First-principles data

crystal	symmetry	system	functional	theoretical band gap [eV]
CHfZr (11-20)	P3m1	4.9 Å slab	HISS	0.00
BaGe2Mg2Zn2 (11-20)	R-3m	11.2 Å slab	GGA-PBEsol	0.00
Ag2TeI4	I4/m	(100) surface, 12.0 Å film	HSE	1.92
AgCuGe2P2S2	Pm	-	GGA-PBEsol	0.00
CuGaGe	F-43m	-	HISS+SOC	0.00
AlCa3Mg2 (110)	P4/mmm	10.8 Å slab	HSE	0.00
Cl4I2TeTl2	I4/m	-	ωB97X	6.38
Heusler TiFe2Sn	Fm-3m	-	PBEsol+DMFT	0.00